Computed values

crystal	symmetry	case	theory	remark	result
alpha-aluminium oxide	R-3c	C at the O position paired with C at the Al position, charge -1, C1 symmetry, local vibrational mode: the 2nd highest of 3	HSE06 at r2SCAN's lattice	its lab check passed, but had no case like this	mode frequency (harmonic) 990 cm⁻¹
glassy InGaZnO4	-	O atom (neighbours Ga at 2.00 Å (which has 4 O), Zn at 2.08 Å (4 O), In at 2.09 Å (4 O), Zn at 2.14 Å (4 O); 3.72 Å from the defect) at interstitial H (charge -1; as H on metal; nearest metals Zn at 1.6 Å, Ga at 1.9 Å, Zn at 2.7 Å, Zn at 3.0 Å and Zn at 3.6 Å)	HSE06 ΔSCF on r2SCAN geometries	not checked against measurements; a learned potential made the glass; usually not the lowest form at this charge; without the cell's charged background, about 0.2 eV higher per unit of positive charge	XPS chemical shift ΔE_b of the O 1s level relative to its mean in the defect-free film 0.39 eV
ordered PbZr0.5Ti0.5O3	R3m	Ge at the Ti position	DFT (r2SCAN)	-	shortest Ge–O separation, defect charge +1 1.90 Å; displacement of Ge from the lattice site in charge state +1 0.15 Å; shortest Ge–O separation, defect charge 0 1.89 Å; displacement of Ge from the lattice site in charge state 0 0.08 Å
silanol-terminated SiO2 (α-cristobalite, (101) face) with 4.9 single ≡Si–OH sites per nm²	-	N atom (in C4H12NSi; bonded to 2 C and Si; accepting an H bond from O) of the adsorbed product of the step O-H* + SiH2(NEt2)2 → O-SiH2(NEt2)* + HNEt2, surface coverage 0.61 nm⁻²	HSE06 ΔSCF on r2SCAN+rVV10 geometries	its lab check passed, but had no case like this; the product may have lower forms	N 1s BE (vs. E_vac of the adsorbate-free surface, one-point calibration to experiment) 404.49 eV
V_O in amorphous In-Ga-Zn-O (In:Ga:Zn = 1:3:2 at. ratio)	-	Δμ = 0 relative to ½O2, E_F = CBM, sample 1 with 168 atoms	hybrid DFT (HSE06)	a learned potential made the glass; not checked against measurements	site-minimum formation energy, charge 0 2.85 eV
AlN(0001) with 3/4 ML NH2 and 1/4 ML NH3 on the top-layer Al atoms	-	pyridine adsorbed, lateral cell area: 1.00 nm²	r2SCAN+rVV10	the polar slab has an unscreened field	nearest-neighbor distance from the molecule's N to surface H 2.64 Å; net molecular charge in the adsorbed state (Bader partitioning) 0.01 e
CoCl2(10-14)	-	reaction Co* + 2 Cl* + 2 C2H6(g) → Co vacancy + Co(C2H5)2(g) + 2 HCl(g) at a top Co atom (originally bonded to 5 Cl), lateral cell area of 1.49 nm²	r2SCAN+rVV10	this method missed its lab check on which materials etch; another spin state is close in energy	overall reaction energy, normalized per atom removed 6.64 eV
transition state of the gas-phase protolysis MoO2Cl2 + (CH3)3CNH2 → MoO2((CH3)3CNH)Cl + HCl	-	on the singlet potential energy surface	ωB97X-D3(BJ)	-	imaginary frequency magnitude 589 cm⁻¹; Hirshfeld partial charge summed over the first reactant's atoms -0.16 e